First-principles data

Formula, Symmetry, System, Theory, Result
N2SiTi3, P63/mmc, -, isotropic Eliashberg theory in r²SCAN, "isotropic Eliashberg Tc (r2SCAN, SOC-corrected where applicable) 3.0 K"
Ga2La2Se, R-3m, -, isotropic Eliashberg theory in r²SCAN, "isotropic Eliashberg Tc (r2SCAN, SOC-corrected where applicable) 0.0 K"
SiW2, I4/mcm, spin-orbit: if heavy, "Eliashberg theory (on r²SCAN's linear response, with PBEsol's spin-orbit correction)", "isotropic Eliashberg Tc (r2SCAN, SOC-corrected where applicable) 2.7 K; superconducting transition temperature from anisotropic Eliashberg theory in r2SCAN, including any correction for spin-orbit coupling 2.8 K; r2SCAN e-ph coupling parameter λ (incl. SOC correction, if any) 0.59; logarithmic moment ω_log of the Eliashberg spectral function at the r2SCAN level, after any spin-orbit correction 16.7 meV; electronic heat capacity coefficient calculated with r2SCAN, after any correction for spin-orbit interaction 6.00 mJ/(mol K²); clean-limit London penetration depth (r2SCAN, with any spin-orbit correction) 46 nm"
Ca3Pd4Ge4, Immm, spin-orbit: if heavy, isotropic Eliashberg theory in r²SCAN, "isotropic Eliashberg Tc (r2SCAN, SOC-corrected where applicable) 0.1 K"
As2CaTi, R-3m, -, isotropic Eliashberg theory in r²SCAN, "isotropic Eliashberg Tc (r2SCAN, SOC-corrected where applicable) 0.0 K"
NO2Ti6, P-31m, -, isotropic Eliashberg theory in r²SCAN, "isotropic Eliashberg Tc (r2SCAN, SOC-corrected where applicable) 6.3 K"
Nb7Mo2, Immm, -, isotropic Eliashberg theory in r²SCAN, "isotropic Eliashberg Tc (r2SCAN, SOC-corrected where applicable) 10.5 K"
Al12Mo, Im-3, -, isotropic Eliashberg theory in r²SCAN, "isotropic Eliashberg Tc (r2SCAN, SOC-corrected where applicable) 0.0 K"
Mg3TiNi2, Fd-3m, -, isotropic Eliashberg theory in r²SCAN, "isotropic Eliashberg Tc (r2SCAN, SOC-corrected where applicable) 0.0 K"
CaGa2La, Amm2, -, isotropic Eliashberg theory in r²SCAN, "isotropic Eliashberg Tc (r2SCAN, SOC-corrected where applicable) 0.9 K"
V3W5, R-3m, spin-orbit: if heavy, "Eliashberg theory (on r²SCAN's linear response, with PBEsol's spin-orbit correction)", "isotropic Eliashberg Tc (r2SCAN, SOC-corrected where applicable) 0.0 K; superconducting transition temperature from anisotropic Eliashberg theory in r2SCAN, including any correction for spin-orbit coupling 0.0 K; electron-phonon interaction constant λ 0.21; ω_log 21.0 meV; electronic heat capacity coefficient calculated with r2SCAN, after any correction for spin-orbit interaction 11.26 mJ/(mol K²); electron–phonon coupling constant times mean square phonon energy (r2SCAN, including any spin–orbit correction) 139 meV²"
AgBaGe, P63/mmc, spin-orbit: if heavy, isotropic Eliashberg theory in r²SCAN, "isotropic Eliashberg Tc (r2SCAN, SOC-corrected where applicable) 0.8 K"
Mg6NiRh5, Immm, -, isotropic Eliashberg theory in r²SCAN, "isotropic Eliashberg Tc (r2SCAN, SOC-corrected where applicable) 0.0 K"
Ca3Ga3Rh, Imm2, spin-orbit: if heavy, isotropic Eliashberg theory in r²SCAN, "isotropic Eliashberg Tc (r2SCAN, SOC-corrected where applicable) 0.4 K"
BaRu2Ge2, Fddd, -, isotropic Eliashberg theory in r²SCAN, "isotropic Eliashberg Tc (r2SCAN, SOC-corrected where applicable) 0.0 K"
C2Y3, P-3m1, -, isotropic Eliashberg theory in r²SCAN, "isotropic Eliashberg Tc (r2SCAN, SOC-corrected where applicable) 0.0 K"
Cu2MgY2, P4/mbm, -, isotropic Eliashberg theory in r²SCAN, "isotropic Eliashberg Tc (r2SCAN, SOC-corrected where applicable) 3.1 K"
Ni3Si2Sr2, Pmma, -, isotropic Eliashberg theory in r²SCAN, "isotropic Eliashberg Tc (r2SCAN, SOC-corrected where applicable) 1.2 K"
C2NbZr, R-3m, -, isotropic Eliashberg theory in r²SCAN, "isotropic Eliashberg Tc (r2SCAN, SOC-corrected where applicable) 6.6 K"
AlZn, R-3m, -, isotropic Eliashberg theory in r²SCAN, "isotropic Eliashberg Tc (r2SCAN, SOC-corrected where applicable) 0.5 K"
C2N3Ti8, C2/m, -, isotropic Eliashberg theory in r²SCAN, "isotropic Eliashberg Tc (r2SCAN, SOC-corrected where applicable) 0.2 K"
CN2Sc6, C2/m, -, isotropic Eliashberg theory in r²SCAN, "isotropic Eliashberg Tc (r2SCAN, SOC-corrected where applicable) 0.0 K"
CuGe3Sc3, C2/m, -, isotropic Eliashberg theory in r²SCAN, "isotropic Eliashberg Tc (r2SCAN, SOC-corrected where applicable) 0.0 K"
A15 Mo3Ge, Pm-3n, -, isotropic Eliashberg theory in r²SCAN, "isotropic Eliashberg Tc (r2SCAN, SOC-corrected where applicable) 1.2 K"